| Crystal | Symmetry | Method | Result |
|---|---|---|---|
| RhPt2Zn3 | P4/mmm | DFT (r2SCAN) | reflectance (450 nm) 51 %; reflectance (550 nm) 59 %; reflectance (633 nm) 59 %; reflectance (650 nm) 59 % |
| monoclinic Ti2Hf2N3 | No. 12 | DFT (r2SCAN) | electrons per atom (filled shells, Hf 5d) 2.5; band centre from the Fermi level (filled shells, Hf 5d) -3.83 eV; electrons per atom (filled shells, Ti 3d) 2.7; band centre from the Fermi level (filled shells, Ti 3d) -2.78 eV; electrons per atom (filled shells, N 2p) 4.1; band centre from the Fermi level (filled shells, N 2p) -5.65 eV |
| rhombohedral Mn9NbHf2 | No. 166 | DFT (r2SCAN) | largest spin moment within a sphere 3.28 μB |
| cubic CrWVTi | No. 216 | DFT (r2SCAN) | elastic constant (C11) 317 GPa; elastic constant (C12) 119 GPa; elastic constant (C44) 58.2 GPa |
| tetragonal Cs2PoBr2Cl4 | No. 139 | r²SCAN+rVV10 | electrons per atom (filled shells, Cs 5p) 6.0; band centre from the valence band top (filled shells, Cs 5p) -6.53 eV; electrons per atom (filled shells, Po 6p) 2.5; electrons per atom (filled shells, Br 4p) 5.5; band centre from the valence band top (filled shells, Br 4p) -1.20 eV; electrons per atom (filled shells, Cl 3p) 5.5 |
| rhombohedral ZnCdSe2 | No. 160 | r²SCAN+rVV10 shifted to the HSE06 gap | theoretical onset above band gap 0.06 eV; onset of direct absorption at 10 per μm 3.25 eV; direct absorption at 589 nm 3.6 per μm; efficiency of an ideal solar cell 0.5 μm thick by direct absorption 25.8 % |
| monoclinic KYSe2O8 | No. 12 | DFT (r2SCAN) | electrons per atom (filled shells, K 3p) 6.0; band centre from the valence band top (filled shells, K 3p) -10.48 eV; electrons per atom (filled shells, Y 4d) 1.1; band centre from the valence band top (filled shells, Y 4d) -3.08 eV; electrons per atom (filled shells, Se 4p) 1.4; band centre from the valence band top (filled shells, Se 4p) -5.09 eV |
| C12H15NO4S | P-1 | r²SCAN+rVV10 | electrons per atom (filled shells, N 2p) 3.9; band centre from the valence band top (filled shells, N 2p) -5.32 eV; electrons per atom (filled shells, S 3p) 1.5; band centre from the valence band top (filled shells, S 3p) -7.33 eV |